formula, symmetry, system, method, result
MnMg2O4, "Pbam, no. 55", -, r2SCAN, magnetization M 0.4 μ_B/atom
CuAg6Co5, "P3m1, no. 156", "-3.6% (10-10) biaxial strain, out-of-plane dimension fixed", EAM (force field), E(ε) − E(0) 39.31 meV atom⁻¹; mean in-plane normal stress in the tension-positive convention -13.18 GPa